DFT results

According to MACE-MPA-0 (machine-learned potential), Ni2 Pd1 Tl1 [P4/mmm] has a cell volume per atom of 14.9 Å³/atom.
According to DFT-r2SCAN, CdPb3Sn2Se4Te2 [C2] has a cell volume per atom of 29.6 Å³/atom.
According to DFT-r2SCAN, HfSn3S7Se [R3m] has a cell volume per atom of 24.1 Å³/atom.
According to HSEsol, WPd3 [P63/mmc] has a cell volume per atom of 14.4 Å³/atom.
At the SevenNet-0 (machine-learned potential) level, Mg2Cd4S3Se3 [P3m1] shows a cell volume per atom of 27.1 Å³/atom.
According to DFT-PBEsol, PdAu2Zn2 [R-3m] (-1.5% biaxial strain in the (0001) plane) has a cell volume per atom of 14.9 Å³/atom.
At the SCAN level, LaOsSi3 [I4mm] (-2% biaxial strain in the (001) plane) shows a cell volume per atom of 17.6 Å³/atom.
At the SevenNet-l3i5 (machine-learned potential) level, Cu2ZnGeTe4 [I-4] (-1% uniaxial strain along [100]) shows a cell volume per atom of 27.9 Å³/atom.